According to DFT (r2SCAN), an O atom (neighbours Ga at 1.87 Å (which has 3 O), Zn at 2.04 Å (4 O), In at 2.18 Å (5 O), In at 2.29 Å (6 O); 3.25 Å from the defect) at an O vacancy (charge 0; the missing O was bonded to 1 In and 2 Ga; nearest metals Ga at 1.7 Å, In at 2.0 Å, Ga at 2.1 Å, Ga at 3.0 Å and Zn at 3.3 Å) in amorphous InGaZnO4 (cooled at 270 K/ps) (remark: not checked against measurements; a learned potential made the glass; with the core hole its sign may differ) has an initial-state O 1s core-level shift (CLS) from the mean O binding energy in the defect-free film of -0.29 eV and a ΔE<sub>B</sub>(O 1s, initial state) with respect to the same site in the defect-free cell of -0.40 eV.